First-principles data

Ta₅AlSi₂ (space group Fmmm), Sn_{Al} defect, 1 in 4 by r2SCAN meta-GGA → substitutional energy 0.89 eV
In₂AlPSb₂ (space group P3m1), Va_{Sb}× defect (site 1 of 4), 48-atom cell, from the pure elements by rev-vdW-DF2 (remark: doubtful: it includes the strain energy of another functional's geometry) → formation energy 1.76 eV
Na₆OTe₂(101̄0) (space group P3̄m1), 17.6 Å film by r²SCAN+D4 → calculated lowest direct bandgap 1.792 eV
Pd₃Ag₂S (space group P4₁32) by TASK → calculated band gap 0.00 eV [experiment: Pd3Ag2S (phase not stated): band gap 0 eV (a metal, no gap)]
TiMnRuSn(110) (space group F4̄3m), 4.3 Å film by PBEsol+SOC (remark: doubtful) → N(E) within ~0.2 eV of E_F 0.922 states/eV per atom, largest atomic spin magnetic moment 2.889 μ_B, highest atom-resolved orbital moment m_L in absolute value 0.034 μ_B
Cu₃AsSe₄(010) (space group Pmn2₁), 13.4 Å film by DFT (PBEsol) → surface energy 0.31 J m⁻²
TiPtCu₄ (space group F4̄3m), Hf_{Ti} defect, 1 in 4 by HSE06 hybrid DFT → substitutional energy -0.83 eV
Ga₂BN₃(100) (space group Imm2), 5.9 Å film by HSE06 hybrid DFT → VBM depth below vacuum 6.14 eV
Mg₂ZnGa₉ (space group P4/mmm), Hᵢ× defect, 24-atom cell by r²SCAN+SOC → N(E) within ~0.4 eV of E_F 0.305 states/eV per atom
ScNiAlO4 (space group Imma), neutral O vacancy (4-fold site), 28-atom cell by DFT (PBEsol) (remark: not the ground state; doubtful) → calculated largest gap near E_F 0.241 eV
2H-WTe2 (space group P63/mmc), As substituting for Te, 1 in 16 by r²SCAN+rVV10 → substitutional energy 0.65 eV
Sr2Zn2P3 (space group P-1), Pb substituting for P (4-fold site), 1 in 12 by mBEEF (remark: doubtful) → total magnetic moment per cell 0.222 μ_B, largest atomic spin magnetic moment 0.039 μ_B
TaPt₂Ni(100) (space group Pmmn), 11.0 Å film by optB86b-vdW → work function Φ 5.17 eV
ScBi₂InO₆ (space group R3) by LAK → calculated largest gap near E_F 3.598 eV, calculated HOMO-LUMO energy gap ΔE_HL 3.598 eV
UCu₂P₂(112̄0) (space group P3̄m1), 5.8 Å film by r2SCAN meta-GGA (remark: doubtful: the cell isn't fully relaxed) → total magnetic moment per atom 0.41 μB per atom
Sr₆LiMgPd₆ (space group C2/m) by r2SCAN meta-GGA → avg. distance from Mg to its 4 NNs 2.686 Å, avg. distance from Li to its 4 NNs 2.643 Å
Ca₂SnO₄ (space group Pbam), Na_{Ca} defect, 1 in 8 by MS1 → total magnetic moment per cell 0.999 μ_B, largest atomic spin magnetic moment 0.165 μ_B
In2GaTeSe2 (space group P3m1), Si substituting for Ga (next to 1 In and 3 Se), 25% Si by HSE06+D3(BJ) → calculated HOMO-LUMO energy gap ΔE_HL 0.000 eV
Hf₆GaSb₂ (space group P6̄2m) by r2SCAN meta-GGA → E_f -0.57 eV per atom
Sc₇P₃ (space group P6₃mc) by r2SCAN meta-GGA → a-axis length 8.970 Å, lattice constant c 5.681 Å
NaAlPH (space group Cmc2₁) by HSE06 hybrid DFT → calculated band gap 3.15 eV
In₂SnSe(110) (space group I4̄2d), 9.0 Å film by r2SCAN meta-GGA → VBM depth below vacuum 4.72 eV
Zr₃Co₂Ag (space group P4/mmm) by EAM (force field) → volume 17.5 Å³ per atom
Mg₄Ir₂GeSi (space group P6̄m2), Ga_{Ge} defect, 1 in 4 by LDA+SOC → N(E) within ~0.4 eV of E_F 0.321 states/eV per atom